First-principles data

Mo(CO)6 on clean Mo(110) (associative (non-dissociative) adsorption at 0.89 nm⁻²) was studied in rev-vdW-DF2 (remark: partly dissociated, with a bond stretched by over 18%), where its shortest Mo(ads)–Mo(surf) bond equals 2.70 Å.